Computed values

The reaction SiH3CH3(g) → SiH2CH3* + H* (dissociative adsorption; SiH2CH3 goes to the P atom and H to the Ge atom) at the two atoms of one dimer (bare Ge and bare P) on 2×1 reconstruction of the clean Ge(001) surface (2.56 nm² slab cell) was studied in r²SCAN+rVV10, where its d(Si–P) at the TS (bond formed) equals 2.61 Å, its d(H–Ge) at the TS (bond formed) equals 1.67 Å, its transition-state interatomic distance of the Si–H bond broken in the reaction equals 1.76 Å and its lower-bound estimate of the transition structure's imaginary frequency equals 178 cm⁻¹.